Calculated properties

hydroxylated α-cristobalite SiO2(101) with 4.9 single silanols per nm², reaction O-Y(MeCp)2* + O3 → O-Y(MeCp)(MeCpO3)* (oxidant's insertion; following O-H* + Y(MeCp)3 → O-Y(MeCp)2* + MeCpH; the grafted Y is bonded to one O and one OH of the surface), periodic surface cell, 1.63 nm²
functional: transition-state theory on HSE06-D3(BJ)//r2SCAN+rVV10
remark: not checked against measurements; an electron probably moves on adsorption; its electronic state is in doubt; one determinant describes ozone poorly; the surface has already gained unpaired spins
log10 of the rate constant in s⁻¹ from the adsorbed state at 100 °C: 7.3
log10 of the rate constant in s⁻¹ from the adsorbed state at 200 °C: 8.2
log10 of the rate constant in s⁻¹ from the adsorbed state at 300 °C: 8.7
log10 of the rate constant in s⁻¹ from the adsorbed state at 400 °C: 9.1

a-Si3N4 with 4.3 NH2/nm² and 4.3 NH/nm², etch step (*N)3Si(NH2) + HF(g) + HF(g) → (*N)3SiF + HF(g) + NH3(g) (HF replacing NH2, with a second HF as the proton's relay), at the silicon atom originally bound to nitrogen at 1.72, 1.75, 1.77 and 1.77 Å, with the 1.72 Å bond being cleaved, 1.16 nm² slab model
functional: transition-state theory on HSE06-D3(BJ)//r2SCAN+rVV10
remark: r2SCAN+rVV10 missed its lab check on barriers; a higher saddle may lie on the way; a proton is already shared or passed in the adsorbed state; its edge-sharing tetrahedra may be unusually reactive; one patch of a glass that a learned potential made; one site of one small amorphous model; the saddle covers only a later part of the step; the surface is metastable, as it has a lower form
log10 of the rate constant in s⁻¹ for reaction from the adsorbed state at 25 °C: -7.9
log10 of the rate constant in s⁻¹ for reaction from the adsorbed state at 250 °C: 1.3
log10 of the rate constant in s⁻¹ for reaction from the adsorbed state at 600 °C: 6.3

Ge(100)-(2×1) with one OH and one H per dimer, all OH on the same side of the dimer row, reaction O-H* + MgCp2 → O-Mg(C5H5)* + CpH (first ligand exchange), periodic surface cell, 1.28 nm²
functional: transition-state theory on r2SCAN+rVV10
remark: this method missed its lab check on barriers; a higher saddle may lie on the way
log10 of the rate constant in s⁻¹ from the adsorbed state at 100 °C: 7.1
log10 of the rate constant in s⁻¹ from the adsorbed state at 200 °C: 7.9
log10 of the rate constant in s⁻¹ from the adsorbed state at 300 °C: 8.4
log10 of the rate constant in s⁻¹ from the adsorbed state at 400 °C: 8.8